{"formula": "C (carbon)", "sg": "Fd-3m", "case": "1/2[1-10](111) slip, shuffle set, free-electron concentration of 2×10²⁰ cm⁻³", "xc": "r2SCAN meta-GGA", "length of the slip vector, b [Å]": 2.517}
{"formula": "Ge–H bond cleavage in GeF3-H by HF in aqueous solution", "case": "with 3 extra explicit water molecules and 1 M etchant, via an associative route", "xc": "ωB97M-V/SMD//B3LYP-D4", "remark": "this method missed its lab check", "electronic energy change on forming the reactant complex from the isolated reactants [kJ mol⁻¹]": -14.5, "electronic energy ΔE of the first intermediate (an adduct) with the separated reactants as zero [kJ mol⁻¹]": -42.9, "electronic energy of the second transition state relative to the separated reactants (Ge-F forms and H transfer) [kJ/mol]": 0.8, "electronic energy ΔE of intermediate 2 (adduct) referenced to the free reactants [kJ mol⁻¹]": -50.7, "electronic energy of the third transition state relative to the separated reactants (Ge-H breaks and H transfer) [kJ/mol]": 29.1, "ΔE_el(separated reactants → product complex) [kJ mol⁻¹]": -77.2}
{"formula": "bare Ru(0001) versus amorphous SiO2 with 4.1 OH per nm²", "case": "initial uptake of (2,4-dimethylpentadienyl)(ethylcyclopentadienyl)ruthenium after the inhibitor butylphosphonic acid (100 Pa; a layer with a one-molecule gap in each cell wherever it stays), precursor at 10 Pa", "xc": "transition-state theory on optB88-vdW//r2SCAN+rVV10 (no better than guessing on published processes)", "remark": "r2SCAN+rVV10 missed its lab check on sticking probabilities; first steps on ideal surfaces, not a film's selectivity; one patch of a glass that a learned potential made; the slab has a lower form; this approach missed its lab check on selectivity; uptake on Ru(0001) is rough; uptake on SiO2 is rough", "log10[uptake rate on Ru(0001) / uptake rate on SiO2] at 150 °C": -31.5, "log10[uptake rate on Ru(0001) / uptake rate on SiO2] at 250 °C": -24.5}
{"formula": "gas-phase dissociative electron attachment e⁻ + MgCp(NCO) → Mg(NCO)⁻ + Cp", "xc": "r2SCAN-D4//ωB97X-D3(BJ)", "remark": "not checked against measurements", "thermochemical threshold at 0 K [eV]": 2.00}